DFT results

[r2SCAN] Mg4Pd5Sn in P4/mmm: theoretical energy gap = 0.00 eV
[HSE06] Be(NH3)2Cl2 in P2_1/c: theoretical energy gap = 6.87 eV
[HSE06] FrBiCdCl6 in P312: theoretical energy gap = 5.03 eV
[HSE06] LiY2AgTe4 in P2/m: theoretical energy gap = 1.55 eV
[HSE06] NaAgZnCl4 in Imma: theoretical energy gap = 3.85 eV
[HSE06] CuZrNS in R-3m: theoretical energy gap = 1.44 eV
[HSE06] Re3S4Br in P2_1/c: theoretical energy gap = 2.50 eV; vs measured: Re3S4Br (phase not stated): optical gap = 1.7 eV (single crystal, probably indirect transition, p-type, in 0.5 M H2SO4, photocurrent action spectrum)
[HSE06] Cd2AuPuO6 in C2/m: theoretical energy gap = 2.86 eV